second saddle point along the reaction path for Al–Sb bond rupture by H₃PO₄ in water-solvated Al(OH)₂(H₂O)-SbH₂ (cluster model for AlSb), 3 further explicit waters, etchant at 1 mol/L, a path on which the metal first binds the new group; at this point: Al-Sb breaks by B3LYP-D4/C-PCM → distance between the central Al and the leaving Sb 3.523 Å, imaginary frequency magnitude 84 cm⁻¹